At the r²SCAN+rVV10 level, an S atom (bonded to H and C, and to Cu of the surface) of intact adsorbed HexSH on clean Cu(111) (0.67 nm⁻² coverage) shows a sulfur–hydrogen bond length of 1.35 Å, a sulfur–carbon bond length of 1.84 Å, a bond length between adsorbate S and surface Cu of 2.31 Å and a height along the surface normal, measured from the adsorbate-free slab's topmost heavy atom of 2.4 Å.